First-principles data

According to HSE, Ca_Al–Sc_Al in AlN (charge 0, spin 1/2, about C1 symmetry, nucleus: Ca with 4 N at 2.18 to 2.23 Å, part of the defect, 2.23 Å from the atom with the most spin) (remark: the isotropic part lacks core polarization) has an isotropic ⁴³Ca hyperfine coupling a of -14.0 MHz and an axial ⁴³Ca hyperfine coupling b (A∥ = a + 2b) of -8.12 MHz.